NH2/H-terminated AlN(10-10) (one NH2 on each surface Al, one H on each surface N), band of the wag of NH2 bonded to Al (mixed with the rock of NH2 bonded to Al; the higher in wavenumber of 2 such; one mode per cell) at the reacting site before the step N-H* + N-Hf(NH2)3* → (N)2Hf(NH2)2* + NH3 (earlier: HfCl4 binds at N-H and loses Cl as HCl, then NH3 replaces the grafted group's Cl with NH2, releasing HCl (three times)), 0.9 nm² supercell
functional: rev-vdW-DF2
remark: not checked against measurements
infrared intensity (per cell, field normal to the surface): 3.7 km/mol

Ir(111)-(2×2) with 0.25 ML of O in fcc sites, Si atom (bonded to 3 H and N) of intact adsorbed SiH3(NEt2), coverage 0.98 × 10¹⁴ cm⁻²
functional: PBEsol ΔSCF on r²SCAN+rVV10 geometries
remark: not checked against measurements; at best metastable, as a reacted form is lower
core-level Si 2p3/2 binding-energy shift (relative to Si bonded to 3 H and N in gaseous SiH3(NEt2), after adding the adsorbate-free surface's work function): -0.14 eV

the reaction Ru(EtCp)2* → Ru(EtCp)* + (EtCp)* on Al-terminated RuAl(100) precovered with 13.6 H per nm², 1.61 nm² cell
functional: r²SCAN+rVV10//rev-vdW-DF2
remark: the same calculation in rev-vdW-DF2 missed its lab check on clean surfaces' barriers; any barrier to entering the layer is left out; DFT didn't follow the whole path
energy of the transition state relative to the gas-phase reactant: -0.19 eV

hydroxylated α-Al2O3(0001) surface with 15.3 nm⁻² of bridging OH, reaction O-H* + O-Ta(OH)4* → (O)2Ta(OH)3* + H2O (condensation; following O-H* + TaCl5 → O-TaCl4* + HCl and then O-TaCl4* + H2O → O-TaCl3(OH)* + HCl and then O-TaCl3(OH)* + H2O → O-TaCl2(OH)2* + HCl and then O-TaCl2(OH)2* + H2O → O-TaCl(OH)3* + HCl and then O-TaCl(OH)3* + H2O → O-Ta(OH)4* + HCl; the grafted Ta is bonded to one O and two OH of the surface), 1.37 nm² surface cell
functional: r²SCAN+rVV10
highest occupied level of the slab (before the step, relative to vacuum): -6.11 eV
lowest unoccupied level of the slab (before the step, relative to vacuum): -1.14 eV
change in the cell's outward dipole (at the transition state, from the surface before the step): -0.12 e Å